Computed values

Sr2Ag2Sn3 intermetallic (Cmcm, No. 63) by r2SCAN → average QTAIM atomic volume of Sr 20.6 Å³, average QTAIM atomic volume of Ag 24.4 Å³, average QTAIM atomic volume of Sn 34.5 Å³